First-principles data

Crystal & Space group & System & Method & Result \\
\hline
CuPtSr2P2 & P-6m2 & (10-11) facet, terminated by a half-occupied layer of Sr over Pt & r2SCAN & workfunction 3.2 eV \\
Sn2Pt2VSc & Pmn21 & (010) facet, terminated by VPtSn over Pt, from the bulk band edges & r2SCAN & CBM depth below vacuum 4.3 eV \\